First-principles data

formula  case  method  remark  quadrupole interaction constant C_Q of the ⁷¹Ga nucleus [MHz]  EFG tensor asymmetry
reduced-density amorphous InGaZnO₄ (ρ = 5.53 g cm⁻³)  Ga atom (bonded to 4 O at 1.82 to 1.87 Å) (the lower in coupling of 2 such), quenched sample no. 2, free of defects  r²SCAN  such values missed their lab check; a learned potential made the glass; the sign means little, as η is near 1  -18.6  0.90